Simulation summary

VMo4Si10 in I4/mmm was studied in SCAN, where its density of states within about 0.4 eV of the Fermi level equals 0.187 states/eV per atom.
Within DFT-LDA, trigonal PbSi5C3Ge3 in P3m1, No. 156 is found to have a density of states within about 0.4 eV of the Fermi level of 0.282 states/eV per atom.
Within DFT-LDA, Co3NiSi8 in Cmmm (-1% uniaxial strain along [010]) is found to have a density of states within about 0.4 eV of the Fermi level of 0.262 states/eV per atom.
WMoGe2Si2 in Cm (+2% biaxial strain in the (001) plane) was studied in DFT (PBEsol), where its density of states within about 0.4 eV of the Fermi level equals 0.213 states/eV per atom, its energy relative to the unstrained cell equals 16.85 meV/atom and its mean in-plane stress, positive in tension equals 9.200 GPa.
Within DFT-LDA, monoclinic Sn2Te3S in Cm, No. 8 (under biaxial strain of +1.5% in the (010) plane) is found to have a density of states within about 0.4 eV of the Fermi level of 0.436 states/eV per atom.
Within DFT-LDA, hexagonal W3VS8 in P-6m2, No. 187 (under biaxial strain of -2.25% in the (0001) plane, other dimensions fixed) is found to have a density of states within about 0.4 eV of the Fermi level of 0.206 states/eV per atom.
monoclinic ZrTiNb4Si12 in P2, No. 3 was studied in RPBE, where its density of states within about 0.4 eV of the Fermi level equals 0.276 states/eV per atom.
Within r2SCAN+rVV10, orthorhombic CoCuSb6 in Pmn2_1, No. 31 (ε_[010] = +3%, uniaxial) is found to have a density of states within about 0.4 eV of the Fermi level of 0.477 states/eV per atom.